Q: What does PBEsol on r2SCAN+rVV10 geometries give for a freestanding (-111)-oriented monoclinic HfO2 (P21/c) thin film with a thickness of 6 cation layers (clean surfaces, 2 Nd substituting for Hf and 1 O vacancy per 44 Å² cell, dopants in the subsurface (second) cation layer) (remark: the same calculation in r2SCAN+rVV10 missed its lab check; includes a move of the O vacancy to the surface)?
A: The segregation energy from the film's middle (negative if favorable) is -0.439 eV per Nd.

Task: estimate the LDA on r2SCAN+rVV10 geometries result for a free-standing (110) film of 6 cation layers cut from rutile (P42/mnm) TiO2 (2×1 cell, bare, doped with 2 Nd for Ti and 1 O vacancy per 38 Å² cell, dopants in the second cation layer) (remark: the same calculation in r2SCAN+rVV10 missed its lab check).
Answer: segregation energy from the film's middle (negative if favorable) -0.150 eV per Nd